clean, adatom-reconstructed silicon(111)-2×2 surface, band of the scissor of PH2 bonded to Si (one mode per cell) at the reacting site after the step PH3(g) → PH2* + H* (at an adatom and the nearest rest atom (bare Si and bare Si)), 1.5 nm² cell by rev-vdW-DF2 (remark: not checked against measurements; the product may have lower forms) → surface-normal component of the infrared intensity per cell 1.3 km/mol
α-quartz SiO2(10-10) with 7.6 vicinal silanols per nm², band of the rock of CH3 bonded to Si (mixed with the antisymmetric Si-C stretch of CH3 bonded to Si; motion of the slab's own bonds; the 3rd highest in wavenumber of 3 such; 2 modes per cell) at the reacting site after the step O-H* + SiMe3(NMe2) → O-SiMe3* + HNMe2, 1.3 nm² cell by rev-vdW-DF2 (remark: not checked against measurements; the product may have lower forms; less sure, as it couples to atoms that were held) → surface-normal component of the infrared intensity per cell 1.8 km/mol
4H-SiC(0001), with one H on each top Si atom, band of the antisymmetric deformation of CH3 bonded to Si (6 modes per cell) at the reacting site after the step Si-H* + SiMe3(NMe2) → Si-SiMe3* + HNMe2, 1.0 nm² cell by r2SCAN+rVV10 (remark: not checked against measurements; the product may have lower forms) → surface-normal component of the infrared intensity per cell 4.5 km/mol
clean Ru(0001) surface, band of the bend of CH bonded to two C and Ru (mixed with the bend of CH bonded to two C; skeletal bend at CH bonded to two C and Ru; the 5th highest in wavenumber of 6 such; 2 modes per cell) at the reacting site before the step C5H5* + H* → CpH (earlier: CpH dissociates at a bond to H), 1.0 nm² cell by PBEsol (remark: not checked against measurements) → surface-normal component of the infrared intensity per cell 8.8 km/mol